Simulation summary

Formula & Space group & Method & Total magnetic moment per atom [μB/atom] \\
\hline
AuCeNaSe₃ & P2₁/m, monoclinic & r²SCAN+rVV10 & 0.04 \\
ZnEu₂BaO₅ & Pnma, orthorhombic & r²SCAN & 1.33 \\
NaUO₅C & Pmn2₁, orthorhombic & r²SCAN+U & 0.00 \\
MnRb₂Br₆ & Fm-3m, cubic & r²SCAN+U+rVV10 & 0.00 \\
UMgK₂Te₄ & P2/m, monoclinic & r²SCAN+rVV10 & 0.25 \\
Fe8N3 & C2 & r²SCAN & 0.00 \\
Am2ClF6 & C2/m & r²SCAN & 1.22 \\
NbFeO₄ & C2/m, monoclinic & r²SCAN+U & 0.00 \\
Ti3NiZn2 & P4/mmm & r²SCAN & 0.24 \\
GdClF₂ & Cmcm, orthorhombic & r²SCAN & 1.75 \\
ordered Ba₂.₅Sr₂.₅In & C2/m, monoclinic & r²SCAN & 0.05 \\
ScFeCoB2 & I-4m2 & r²SCAN & 0.53 \\
Nb₂Ta₃Ti & Cmmm, orthorhombic & r²SCAN & 0.00 \\
C₁₈H₁₄Cl₄CuN₄O₁₀ & P-1, triclinic & r²SCAN+rVV10 & 0.02 \\
PaS₃ & P2₁/m, monoclinic & r²SCAN+rVV10 & 0.08 \\
AmNa₂F₆ & P-1, triclinic & r²SCAN & 0.56 \\
Np₂LaTl₃S₆ & C2/m, monoclinic & r²SCAN+rVV10 & 0.00 \\
CoNiSi & Pnma & r²SCAN & 0.21 \\
Rh₉CrWV & R3m, rhombohedral & r²SCAN & 0.14 \\
Ta₄Cr₂PdSe₁₂ & C2/m, monoclinic & r²SCAN+rVV10 & 0.33 \\
SnU₂Tl₂Te₆ & C2/m, monoclinic & r²SCAN+rVV10 & 0.36 \\
La₆Ge₂VS₁₄ & P3, trigonal & r²SCAN & 0.00 \\
Ca₂MnAl₂Si₃O₁₃H & P2₁/m, monoclinic & r²SCAN+U & 0.00 \\
NaNb₄P₆O₂₄ & R-3, rhombohedral & r²SCAN & 0.09 \\